Simulation summary

compound, symmetry, system, method, remark, result
CdHgZn2Te4, Cm, -, r²SCAN, -, atomic volume 31.9 A^3/atom
PrNi5, P6/mmm, +1.6% biaxial strain in the (0001) plane, PBEsol+SOC, "doubtful: the cells may differ in a second way, such as a distortion that only some of them made, so their differences needn't come from the stated change", DOS within ~0.2 eV of EF 2.131 states/eV per atom
cubic RbK2P, No. 221, -, r²SCAN, -, calculated bandgap energy 0.00 eV
cubic ZrTe, No. 225, -, WC, -, calculated bandgap energy 0.00 eV
tetragonal Mn5Pt2PdNi2, No. 123, -, MS-B86bl, -, net magnetic moment μ 2.24 μ_B/atom
rhombohedral NaFe2BiO6, No. 146, ferromagnetically ordered, LDA, -, DOS within ~0.2 eV of EF 0.399 states/eV per atom; spin polarization ratio near the Fermi energy -14.90 %; max. atomic spin moment ms 2.894 μB
monoclinic Cu4HgSn, No. 12, -, r²SCAN, -, Hg-site bond length averaged over the 12 nearest neighbours 2.839 Å
monoclinic Ba2IrInO6, No. 12, -, vdW-DF-C09, -, net magnetic moment μ 0.20 μ_B/atom
trigonal ZnGa2S4, No. 164, at 4 GPa, PBEsol+D3(BJ), -, calculated bandgap energy 0.81 eV
orthorhombic LaMnRuP2, No. 22, -, r²SCAN, -, formation energy per atom -0.99 eV/atom
triclinic NiAg2Cu2Ir2, No. 1, "Cm configuration, 46% heteroatomic pairs", HSE12s, -, calculated bandgap energy 0.00 eV
monoclinic ZnGeO3, No. 11, -, r2SCAN+D3(BJ), -, electron effective mass 0.31 m_e